Simulation summary

When an O atom (bonded to 1 In, 1 Ga and 2 Zn; 3.16 Å from the defect) at interstitial H (charge -1; as H on metal; nearest metals Ga at 1.6 Å, Zn at 1.8 Å, Ga at 3.1 Å, In at 3.2 Å and Ga at 3.3 Å) in amorphous In-Ga-Zn oxide (In:Ga:Zn = 1:3:2) is calculated with r2SCAN (remark: not checked against measurements; a learned potential made the glass; usually not the lowest form at this charge; without the cell's charged background, about 0.2 eV higher per unit of positive charge; with the core hole its sign may differ), the O 1s BE shift (initial state only) vs. mean O BE of the defect-free film is 0.35 eV and the defect-induced initial-state shift in the O 1s binding energy of the same atom is 0.02 eV.

When an O atom (bonded to 2 Ga and 2 Zn; to 2 Ga and 1 Zn without the defect; 2.81 Å from the defect) at an O vacancy (charge +2; the missing O was bonded to 4 Zn; nearest metals Zn at 1.8 Å, Zn at 2.1 Å, Zn at 2.4 Å, Zn at 2.5 Å and Ga at 3.0 Å) in a-Ga-Zn-O (cation ratio Ga:Zn = 1:1) is calculated with r2SCAN (remark: not checked against measurements; a learned potential made the glass; without the cell's charged background, about 0.2 eV higher per unit of positive charge; with the core hole its sign may differ), the O 1s BE shift (initial state only) vs. mean O BE of the defect-free film is 0.35 eV and the defect-induced initial-state shift in the O 1s binding energy of the same atom is 0.45 eV.

When an O atom (bonded to 2 Ga and 1 Zn; 1.90 Å from the defect) at interstitial H (charge +1; as a hydroxyl; nearest metals Zn at 2.5 Å, Ga at 2.6 Å, In at 2.6 Å, In at 2.7 Å and In at 2.7 Å) in amorphous mixed oxide of indium, gallium and zinc in the atomic proportions 2:3:1 is calculated with r2SCAN (remark: not checked against measurements; a learned potential made the glass; without the cell's charged background, about 0.2 eV higher per unit of positive charge; with the core hole its sign may differ), the O 1s BE shift (initial state only) vs. mean O BE of the defect-free film is -0.42 eV and the defect-induced initial-state shift in the O 1s binding energy of the same atom is 0.10 eV.

We ran r2SCAN on an O atom (bonded to 1 Ga and 2 Zn; 3.05 Å from the defect) at an O vacancy (charge 0; the missing O was bonded to 2 Ga and 1 Zn; nearest metals Ga at 1.5 Å, Ga at 1.6 Å, Zn at 3.3 Å, Ga at 3.3 Å and Ga at 3.5 Å) in a-Ga-Zn-O (cation ratio Ga:Zn = 2:1) (remark: not checked against measurements; a learned potential made the glass; with the core hole its sign may differ) and found that its O 1s BE shift (initial state only) vs. mean O BE of the defect-free film is -0.85 eV and its defect-induced initial-state shift in the O 1s binding energy of the same atom is 0.12 eV.

When an O atom (bonded to 1 In, 2 Ga and 1 Zn; 2.66 Å from the defect) at an O vacancy holding one H (charge -1; as H on metal; the missing O was bonded to 2 In and 1 Zn; nearest metals In at 1.8 Å, In at 1.9 Å, Zn at 2.2 Å, Ga at 2.8 Å and Ga at 3.0 Å) in amorphous InGaZnO4 is calculated with r2SCAN (remark: not checked against measurements; a learned potential made the glass; the structure isn't a minimum in HSE06; it may ionize in a larger cell; metals trap two of the electrons, and in HSE06 such forms are almost never as stable as charge +1; without the cell's charged background, about 0.2 eV higher per unit of positive charge; with the core hole its sign may differ), the O 1s BE shift (initial state only) vs. mean O BE of the defect-free film is 0.25 eV and the defect-induced initial-state shift in the O 1s binding energy of the same atom is -0.30 eV.

We ran r2SCAN on an O atom (bonded to 4 In; 2.99 Å from the defect) at interstitial H (charge -1; as a hydroxyl; nearest metals In at 2.4 Å, In at 2.7 Å, In at 2.7 Å, In at 2.8 Å and Zn at 2.8 Å) in a-In-Zn-O (cation ratio In:Zn = 2:1) (remark: not checked against measurements; a learned potential made the glass; the structure isn't a minimum in HSE06; it may ionize in a larger cell; metals trap two of the electrons, and in HSE06 such forms are almost never as stable as charge +1; without the cell's charged background, about 0.2 eV higher per unit of positive charge; with the core hole its sign may differ) and found that its O 1s BE shift (initial state only) vs. mean O BE of the defect-free film is -0.20 eV and its defect-induced initial-state shift in the O 1s binding energy of the same atom is -0.39 eV.

When an O atom (bonded to 3 In and 1 Ga; 2.43 Å from the defect) at an O vacancy holding one H (charge -1; as H on metal; the missing O was bonded to 2 In and 1 Ga; nearest metals Ga at 1.5 Å, In at 2.0 Å, In at 2.6 Å, In at 3.2 Å and Ga at 3.2 Å) in a-In-Ga-O (cation ratio In:Ga = 2:1) is calculated with r2SCAN (remark: not checked against measurements; a learned potential made the glass; it may ionize in a larger cell; metals trap two of the electrons, and in HSE06 such forms are almost never as stable as charge +1; without the cell's charged background, about 0.2 eV higher per unit of positive charge; with the core hole its sign may differ), the O 1s BE shift (initial state only) vs. mean O BE of the defect-free film is -0.22 eV and the defect-induced initial-state shift in the O 1s binding energy of the same atom is -0.23 eV.

When an O atom (bonded to 3 Ga; 3.03 Å from the defect) at an O vacancy with one H 3.2 Å away (charge -1; as H on metal; the missing O was bonded to 3 In and 1 Ga; the metals nearest to the vacant site are Ga at 1.7 Å, In at 1.8 Å, In at 2.5 Å, Ga at 3.6 Å and Ga at 3.7 Å) in a-In-Ga-O (cation ratio In:Ga = 1:1) is calculated with r2SCAN (remark: not checked against measurements; a learned potential made the glass; metals trap two of the electrons, and in HSE06 such forms are almost never as stable as charge +1; without the cell's charged background, about 0.2 eV higher per unit of positive charge; with the core hole its sign may differ), the O 1s BE shift (initial state only) vs. mean O BE of the defect-free film is 0.43 eV and the defect-induced initial-state shift in the O 1s binding energy of the same atom is -0.42 eV.